Calculations on Ag<sub>2</sub>S<sub>3</sub> in R-3m, No. 166 (under 5 GPa pressure) with HISS yield a density of states within about 0.2 eV of the Fermi level of 0.278 states/eV per atom.
With vdW-DF-cx, we obtain for Sc<sub>3</sub>NiGa<sub>2</sub>Al<sub>3</sub> in P-62m, No. 189 a density of states within about 0.2 eV of the Fermi level of 0.303 states/eV per atom.
Calculations on Mn2FePb in P4/mmm with PBEsol+SOC yield a density of states within about 0.2 eV of the Fermi level of 0.803 states/eV per atom, a largest spin moment on one atom of 2.885 μB and a largest orbital moment on one atom, in size of 0.058 μB.
Calculations on TaNi2B4 in Immm (at 4.5 GPa) with SOGGA yield a density of states within about 0.2 eV of the Fermi level of 0.383 states/eV per atom.